First-principles data

r2SCAN+rVV10//rev-vdW-DF2 predicts that the reaction Mo(N(CH3)2)4* → Mo(CH3NCH2)(N(CH3)2)3* + H* on Mo(110) (remark: the same calculation in rev-vdW-DF2 missed its lab check) has an activation energy from the adsorbed reactant of 0.44 eV and a transition-state level on the energy profile, with the gas-phase reactant as zero of -3.97 eV.